First-principles data

According to PBEsol ΔSCF on r2SCAN+rVV10 geometries, a Zr atom (in C9H17N2Zr; bonded to 2 N and 5 C, and to N of the surface) of the adsorbed product of the step ZrCp(NMe2)3 → Zr(C5H5)(NMe2)2* + NMe2* on clean TiN(100) (surface coverage 0.86 nm⁻²) (remark: not checked against measurements; the program warned about the relaxation's electronic state; the product may have lower forms; less sure for a transition metal in a compound) has a core-level Zr 3d5/2 binding-energy shift (relative to Zr bonded to 3 N and 5 C in gaseous ZrCp(NMe2)3, after adding the adsorbate-free surface's work function) of -2.41 eV.

According to r2SCAN ΔSCF on r2SCAN+rVV10 geometries, a Zr atom (bonded to 4 N, and to 2 O of the surface) of intact adsorbed Zr(NMe2)4 on hydroxylated (-111) surface of monoclinic ZrO2 with 4.5 bridging OH groups per nm² (surface coverage 0.75 nm⁻²) (remark: its lab check passed, but had no case like this; a bond of the surface opens; less sure for a transition metal in a compound) has a Zr 3d5/2 core-level shift with respect to the substrate line of -0.54 eV, an initial-state component of the Zr 3d5/2 binding energy shift with respect to the substrate line of -0.36 eV and a final-state term of ΔEB(Zr 3d5/2) relative to the substrate peak of -0.18 eV.

At the PBEsol ΔSCF on r2SCAN+rVV10 geometries level, a Zr atom (bonded to 4 O, and to 3 O of the surface) of intact adsorbed Zr(OMe)4 on α-Al2O3 (0001) (hydroxylated, bridging OH: 15.3 nm⁻²) (surface coverage 0.73 nm⁻²) (remark: not checked against measurements; less sure for a transition metal in a compound) shows a core-level Zr 3d5/2 binding-energy shift (relative to Zr bonded to 4 O in gaseous Zr(OMe)4) of -1.44 eV.

According to r2SCAN ΔSCF on r2SCAN+rVV10 geometries, a Zr atom (in C8H26N4Zr; bonded to 4 N, and to 2 O of the surface) of reacted Zr(NMe2)4 (turned into C8H26N4Zr (with H2 from the slab, on O)) on hydroxylated anatase TiO2(001), with 4.7 terminal OH per nm² (coverage 0.78 per nm²) (remark: not checked against measurements; the real surface's full reconstruction is left out; other products may be lower; less sure for a transition metal in a compound) has a core-level Zr 3d5/2 binding-energy shift relative to Zr bonded to 4 N in gaseous Zr(NMe2)4 of 1.36 eV, an initial-state part of the Zr 3d5/2 shift (relative to Zr bonded to 4 N in gaseous Zr(NMe2)4) of 2.25 eV and a final-state (screening) part of the Zr 3d5/2 shift (relative to Zr bonded to 4 N in gaseous Zr(NMe2)4) of -0.89 eV.